{"formula": "BaF7Ta", "sg": "P2_1/c", "xc": "r²SCAN", "5p orbital population per Ba atom (occupied states)": 5.9, "occupied Ba 5p band centre relative to the VBM [eV]": -8.76, "5d orbital population per Ta atom (occupied states)": 2.0, "occupied Ta 5d band centre relative to the VBM [eV]": -4.38, "2p orbital population per F atom (occupied states)": 5.6, "occupied F 2p band centre relative to the VBM [eV]": -2.66}
{"formula": "Al8Ir4Ti3", "sg": "Fm-3m", "xc": "r²SCAN", "remark": "metallic, and in good metals electrons carry most of the heat", "ratio of bulk modulus to shear modulus": 1.72, "longitudinal sound velocity [km s⁻¹]": 6.10, "shear-wave speed cs [km s⁻¹]": 3.49, "average speed of sound [km s⁻¹]": 3.88, "ΘD [K]": 470, "minimum lattice thermal conductivity [W/m·K]": 1.2}
{"formula": "CoS4Ti2", "sg": "Fd-3m", "xc": "HSE06", "calculated band gap [eV]": 0.75}
{"formula": "Cs2O4Rb2Ru", "sg": "C2/m", "xc": "r²SCAN shifted to the HSE06 gap", "n(589 nm) at 34° from c": 1.95, "refractive index for 589 nm light polarised at an angle of 55° to the b-axis": 2.21, "refractive index for 589 nm light polarised at an angle of 43° to the b-axis": 2.39}
{"formula": "AgPt6Zn10", "sg": "P-31m", "xc": "r²SCAN", "bare plasma frequency ωpl [eV]": 5.60, "rms band velocity at the Fermi level [×10⁵ m/s]": 7.68, "ρ·λ [×10⁻¹⁶ Ω m²]": 12.8, "smallest intraband plasma frequency [eV]": 5.55, "largest principal plasma frequency [eV]": 5.70, "resistivity scaling figure of merit ρλ for the best axis [×10⁻¹⁶ Ω m²]": 12.0}
{"formula": "CdF2O2Pb2", "sg": "C2/m", "xc": "r²SCAN+rVV10", "calculated SOC-corrected minimum direct gap [eV]": 2.62}
{"formula": "Ba2LaSe4Tl", "sg": "P2/m", "xc": "r²SCAN+rVV10", "⟨V_Bader⟩(Tl) [Å³]": 30.8, "⟨V_Bader⟩(Ba) [Å³]": 28.2, "⟨V_Bader⟩(La) [Å³]": 23.4, "⟨V_Bader⟩(Se) [Å³]": 39.2}
{"formula": "Tl2NiSnO6", "sg": "C2", "xc": "HSE06", "highest Ni on-site moment magnitude within atom-centered spheres [Bohr magnetons]": 1.71}